{"compound": "ordered In0.8Al0.2P", "space_group": "#119", "system": "(100) face, 4.1 Å slab", "method": "HSE06", "surface energy per unit area [J/m^2]": 0.58}
{"compound": "Ba2Pd4AuSb3", "space_group": "#115", "system": "neutral V_Pd center (site 1 of 3), supercell of 30 atoms", "method": "PBEsol", "mean density of states in a window of roughly ±0.4 eV centred on EF [states/eV per atom]": 0.511}
{"compound": "Ti6N2O", "space_group": "#162", "method": "r2SCAN", "atomic volume [Å³ per atom]": 12.3}
{"compound": "Rb2Li4Ac2Bi3Sb", "space_group": "#8", "method": "HSE06", "mean separation ⟨d⟩ between bismuth and its 3 closest neighbors [Å]": 2.841, "mean separation ⟨d⟩ between antimony and its 3 closest neighbors [Å]": 2.813}
{"compound": "AgCu6", "space_group": "R-3", "system": "(11-20) surface, 10.2 Å film", "method": "TM", "work function φ [eV]": 4.53}
{"compound": "MoNiAs", "space_group": "#189", "system": "P_As center (3-fold site), 1 out of 9", "method": "r2SCAN", "substitution energy E_sub [eV]": -1.06}
{"compound": "NiB", "space_group": "#63", "system": "Li_Ni center, 1 out of 12", "method": "MACE-MPA-0 (machine-learned potential)", "substitution energy E_sub [eV]": 0.43}
{"compound": "HfNb2C2", "space_group": "#12", "system": "Y_Hf center, 1 out of 7", "method": "r2SCAN", "substitution energy E_sub [eV]": 0.99}
{"compound": "ordered GaP0.375As0.5Sb0.125", "space_group": "#6", "system": "Se_As center (site 2 of 4), 1 out of 8", "method": "r2SCAN", "unit-cell edge length a [Å]": 6.939, "b lattice parameter [Å]": 4.022, "lattice parameter c [Å]": 13.25, "average bond length at the dopant site (4 nearest neighbors) [Å]": 2.568, "change in average atomic volume [%]": 1.308}
{"compound": "Pt2AuAg3", "space_group": "#164", "method": "GAM", "remark": "doubtful: it includes the strain energy of another functional's geometry", "heat of formation [eV/atom]": 0.01}
{"compound": "Mg2SiO4", "space_group": "#36", "system": "Zr_Mg center (4-fold site), 1 out of 12", "method": "MACE-MPA-0 (machine-learned potential)", "substitution energy E_sub [eV]": 1.73}
{"compound": "Hf2ZrCo", "space_group": "Cmc21", "method": "SevenNet-l3i5 (machine-learned potential)", "polycrystalline transverse sound velocity [km s⁻¹]": 1.493, "Debye temperature from elastic wave velocities [K]": 187.1}
{"compound": "In2GaP3", "space_group": "#31", "system": "neutral V_Ga center, supercell size: 24 atoms, reference: pure elements", "method": "r2SCAN", "defect formation enthalpy ΔHf [eV]": 4.07}
{"compound": "La3AgO6", "space_group": "#10", "system": "(110) face, 6.4 Å slab", "method": "HSE06", "calculated minimum direct energy gap [eV]": 2.783}
{"compound": "Hf4ZnAlN2", "space_group": "#187", "system": "(11-20) face, 6.4 Å slab", "method": "PBEsol", "mean density of states in a window of roughly ±0.2 eV centred on EF [states/eV per atom]": 0.588}
{"compound": "Ca2CdAsSb", "space_group": "#36", "method": "HSE06", "atomic volume [Å³ per atom]": 28.1}